First-principles data

NbW3S7Se [P3m1], +0.75% biaxial strain in the (0001) plane | GFN1-xTB (tight binding) | density of states within about 0.4 eV of the Fermi energy: 0.312 states/eV per atom
Sc2Pd6B [Fm-3m, no. 225] | PET-MAD-S 1.6 (machine-learned potential) | ΔEf: -0.81 eV/atom
Ge3Si3N8 [R3], -0.75% biaxial strain in the (0001) plane | GW (G0W0@r²SCAN) | calculated minimum vertical band gap: 5.250 eV
MgZnGa2Al2O8 [Imm2, no. 44], under biaxial strain of -1% in the (001) plane | DFT-r2SCAN | average volume per atom: 9.8 Å3/atom
Cd4Hg2SeSTe4 [C222], -0.5% biaxial strain in the (001) plane | GAM | average volume per atom: 35.4 Å3/atom
Hg4ZnSe4Te [Imm2, no. 44], under biaxial strain of -1% in the (001) plane | GAM | elastic strain energy: 0.857 meV atom⁻¹ | mean biaxial stress (tension positive): -0.365 GPa
NaLu2NbO6 [R3], R3 order with 100% unlike pairs | DFT-HSE06 | calculated energy band gap: 5.53 eV
Rb2InH5 [P4/mmm, no. 123] | DFT-PBEsol | minimum optical phonon frequency ω_min at the Γ point (imaginary modes negative): 53.31 cm-1 | mean high-frequency relative permittivity: 3.589 | directionally averaged long-wavelength refractive index: 1.894
Ru2Co8Ni [C2/m, no. 12] | DFT-r2SCAN | average nearest-neighbor distance at the 12-coordinate Ru site: 2.577 Å
Ga2SnGeSb2Te8 [Pm, no. 6] | r²SCAN+rVV10 | ΔEf: -0.16 eV/atom
EuIr2SiGe [P4/nmm, no. 129] | PBE+U | max. atomic spin moment ms: 6.670 μ_B
SrLi6F8 [R-3, no. 148] | DFT-PBEsol (remark: doubtful) | harmonic average of the effective mass of holes over crystal directions: 3.997 m0
B3Al5As3P5 [R3m] | DFT-PBEsol | ΔEf: -0.19 eV/atom
MgHg3S4 [R3m], +0.8% biaxial strain in the (0001) plane | MACE-MPA-0+D3(BJ) (machine-learned potential) | elastic strain energy: 0.924 meV atom⁻¹ | mean biaxial stress (tension positive): 0.734 GPa
MoPd2Ag [P4/mmm, no. 123], pressurized to 16 GPa | DFT-PBEsol | density of states within about 0.2 eV of the Fermi energy: 1.118 states/eV per atom | Fermi velocity averaged over the Fermi surface: 2.714 10⁵ m/s | spin polarization ratio near the Fermi energy: 32.42 % | max. atomic spin moment ms: 1.770 μ_B
Y2Mn3RuSi4 [P-4m2, no. 115] | DFT-PBEsol | minimum optical phonon frequency ω_min at the Γ point (imaginary modes negative): 117.6 cm-1
HfMoS2Te2 [P-6m2, no. 187] | r²SCAN+rVV10 | density of states within about 0.2 eV of the Fermi energy: 0.549 states/eV per atom
Sn2BiNbO6 [R3, no. 146] | HSE06+BSE | ground-state direct-exciton binding energy: 0.359 eV | lowest bright exciton energy: 2.765 eV | 589 nm refractive index with excitonic contributions included: 2.775
AgAl2S4 [P-42m] | DFT-r2SCAN | density of states within about 0.2 eV of the Fermi energy: 0.614 states/eV per atom | Voigt–Reuss–Hill shear modulus: 15.45 GPa | Young's modulus (Voigt–Reuss–Hill average): 41.64 GPa | elastic stiffness coefficient c11: 63.88 GPa | elastic stiffness coefficient c12: 52.85 GPa | elastic stiffness coefficient c13: 29.96 GPa
RbCo2O3 [R-3m] | PBE+U | average volume per atom: 15.5 Å3/atom
Ba3Ga2Ge2 [Immm, no. 71] | DFT-PBEsol | density of states within about 0.2 eV of the Fermi energy: 0.456 states/eV per atom | Voigt–Reuss–Hill shear modulus: 22.59 GPa | Young's modulus (Voigt–Reuss–Hill average): 56.14 GPa | Poisson's ratio νH in the Hill approximation: 0.243 | vL (polycrystal): 3.472 km s⁻¹ | polycrystalline transverse sound velocity: 2.023 km s⁻¹
Ge4P5N3 [R3] | DFT-r2SCAN | ΔEf: 0.25 eV/atom
Au8Li [I4/mmm, no. 139] | DFT-r2SCAN | ΔEf: -0.16 eV/atom
ZrTaW2C4 [C2/m, no. 12] | MS2 | density of states within about 0.2 eV of the Fermi energy: 0.231 states/eV per atom